First-principles data

Q: What does r²SCAN give for monoclinic Mg2Ge2Se2STe3 (Cm)?
A: The calculated bandgap is 0.3 eV.